Task: estimate the LDA result for HfZr3Se8 [P-4m2].
Answer: density 6.626 g/cm³, mean distance to the nearest neighbour 2.648 Å, lattice constant a 4.548 Å, lattice constant c 13.13 Å and mean distance from the Se site to its first shell of neighbours 3.061 Å